ordered Mg0.2Zn0.8Te in P3m1 by r2SCAN+rVV10 -> E_f -0.61 eV atom⁻¹
mooihoekite (Cu9Fe9S16) by r2SCAN meta-GGA -> E_f -0.48 eV atom⁻¹
Ti3CN2 in P-3m1 by r2SCAN meta-GGA -> E_f -1.65 eV atom⁻¹
Sc2TiN3 in I4/mmm by r2SCAN meta-GGA -> E_f -2.06 eV atom⁻¹
LaTh3Bi4 in Cmmm by r2SCAN meta-GGA -> E_f -0.90 eV atom⁻¹
Sr2Cu6P5 in I4/mmm by r2SCAN meta-GGA -> E_f -0.53 eV atom⁻¹
Sc4IrAl3 in Pmmm by r2SCAN meta-GGA -> E_f -0.65 eV atom⁻¹
Pd4Al3Ge in R3 by r2SCAN meta-GGA -> E_f -0.78 eV atom⁻¹
FeB-type LaCu by r2SCAN meta-GGA -> E_f -0.16 eV atom⁻¹
HgNb2O6 in C2/m by r2SCAN meta-GGA -> E_f -2.34 eV atom⁻¹
YAgHg2F8 in I-4m2 by r2SCAN meta-GGA -> E_f -2.47 eV atom⁻¹
CaY2O4 in Fd-3m by r2SCAN meta-GGA -> E_f -3.63 eV atom⁻¹